DFT results

HSE06 gives MoVN (space group #156) an E_f of -0.53 eV/atom.

r2SCAN+SOC predicts that NbTaSi (space group I4/mmm) has a mean atomic volume of 16.7 Å³/atom.

PET-OMat-S (machine-learned potential) gives IrAuCu₂ (space group #160) an incompressibility of 182 GPa.

PET-MAD-S 1.6 (machine-learned potential) predicts that Pt2IBr3 (space group P1) (-3% biaxial strain in the (001) plane) has a ΔE vs. the undeformed cell of 2.758 meV per atom and a mean in-plane stress (negative in compression) of -0.512 GPa.

r2SCAN predicts that Pd4S (space group P-421c) (+1% uniaxial strain along [110]) has a mean atomic volume of 14.9 Å³/atom.

HSE06 gives CdGaAsO (space group #160) (remark: without LO-TO splitting) a highest optical phonon frequency at Γ of 536 cm⁻¹.

r2SCAN+rVV10 predicts that ordered Al₀.₅Ga₀.₅Sb₀.₇₅P₀.₂₅ (space group #35) has an effective mass of electrons of 0.15 mₑ.

SOGGA11 gives TiCu₂ (space group #191) an E_f of -0.09 eV/atom.

PBEsol+SOC predicts that TaNiCo₂Cu₂ (space group #44) has a magnetic moment per atom of 0.24 μB/atom.

DD-r2SCANH predicts that MgAl₂Se₄ (space group #121) has a calculated min. direct gap of 3.879 eV.

SCAN0 predicts that RbSbCl₃F (space group #1) has a calculated band-gap energy of 5.27 eV.

SevenNet-l3i5 (machine-learned potential) gives ScNiC₂ (space group #38) an incompressibility of 164 GPa.

HSE06 predicts that Li2MgCdP2 (space group P-4m2) has a calculated min. direct gap of 2.261 eV.

r2SCAN+rVV10 gives ordered In₀.₃₇₅Ga₀.₆₂₅P₀.₂₅As₀.₇₅ (space group #160) (+1.6% (0001) biaxial strain) a ΔE vs. the undeformed cell of 5.550 meV per atom and a mean in-plane stress (negative in compression) of 2.259 GPa.

r2SCAN predicts that NaCd₂InBr₆ (space group #146) has a mean atomic volume of 30.8 Å³/atom.

PBEsol gives Ge₃Pb₅ (space group #215) (remark: without LO-TO splitting) a highest optical phonon frequency at Γ of 174 cm⁻¹.